DFT results

| Formula | Symmetry | Method | Result | lab value |
|---|---|---|---|---|
| Na4Ag4Se2TeS | I4mm | LDA | calculated density 5.642 g/cm³; mean nearest-neighbour distance 2.770 angstrom; a 5.906 angstrom; cell parameter along the c axis 14.20 angstrom; avg. distance from Te to its 9 NNs 2.917 angstrom; avg. distance from S to its 9 NNs 2.858 angstrom | - |
| CdInGaS4 | Ama2 | r²SCAN | calculated density 4.065 g/cm³; mean nearest-neighbour distance 2.333 angstrom; a 8.182 angstrom; lattice parameter b 8.173 angstrom; cell parameter along the c axis 10.39 angstrom; avg. distance from In to its 4 NNs 2.500 angstrom | CdInGaS4 (trigonal): density 4.455 g/cm³ (X-ray density) |
| Lu6TaNbO14 | C2/m | PBE | calculated density 9.285 g/cm³; mean nearest-neighbour distance 2.068 angstrom; a 7.238 angstrom; lattice parameter b 10.38 angstrom; cell parameter along the c axis 7.371 angstrom; conventional unit cell angle β 90.04 degrees | - |
| Ti2TaGe3 | P2/c | PBEsol | calculated density 8.425 g/cm³; mean nearest-neighbour distance 2.637 angstrom; a 5.132 angstrom; lattice parameter b 8.468 angstrom; cell parameter along the c axis 5.097 angstrom; conventional unit cell angle β 118.4 degrees | - |
| CsRbH4P2O8 | Pm | PBE | calculated density 2.881 g/cm³; mean nearest-neighbour distance 1.474 angstrom; a 4.957 angstrom; lattice parameter b 6.361 angstrom; cell parameter along the c axis 7.858 angstrom; conventional unit cell angle β 106.4 degrees | - |
| Cs4SnGeI7Cl5 | P1 | r²SCAN | calculated density 4.075 g/cm³; mean nearest-neighbour distance 2.844 angstrom; a 7.914 angstrom; lattice parameter b 8.033 angstrom; cell parameter along the c axis 13.68 angstrom; ⟨dNN⟩ for Cl 2.398 angstrom | - |
| MnFePdNi2Pt3 | Amm2 | PBE | calculated density 13.80 g/cm³; mean nearest-neighbour distance 2.669 angstrom; a 3.716 angstrom; lattice parameter b 7.714 angstrom; cell parameter along the c axis 7.725 angstrom; avg. distance from Ni to its 12 NNs 2.696 angstrom | - |
| Li2Ga2Te3Se | Fmm2 | PBEsol | calculated density 4.657 g/cm³; mean nearest-neighbour distance 2.534 angstrom; a 8.222 angstrom; lattice parameter b 8.398 angstrom; cell parameter along the c axis 12.71 angstrom; avg. distance from Se to its 4 NNs 2.479 angstrom | - |
| Sn3Si | P-4m2 | PBE | calculated density 4.993 g/cm³; mean nearest-neighbour distance 2.711 angstrom; avg. distance from Si to its 4 NNs 2.672 angstrom; avg. distance from Sn to its 4 NNs 2.776 angstrom | - |
| BaSrTiSnO6 | Pmmm | LDA | calculated density 6.443 g/cm³; mean nearest-neighbour distance 2.126 angstrom; a 3.981 angstrom; lattice parameter b 5.607 angstrom; cell parameter along the c axis 5.629 angstrom; avg. distance from Ti to its 6 NNs 1.956 angstrom | - |
| K4Bi2O5 | Amm2 | PBE | calculated density 4.282 g/cm³; mean nearest-neighbour distance 2.322 angstrom; a 6.549 angstrom; lattice parameter b 4.092 angstrom; cell parameter along the c axis 18.94 angstrom; avg. distance from Bi to its 2 NNs 2.059 angstrom | - |
| Mn3ZnF8 | P2/m | PBE | calculated density 3.966 g/cm³; mean nearest-neighbour distance 2.113 angstrom; a 4.916 angstrom; lattice parameter b 3.305 angstrom; cell parameter along the c axis 9.849 angstrom; conventional unit cell angle β 90.25 degrees | - |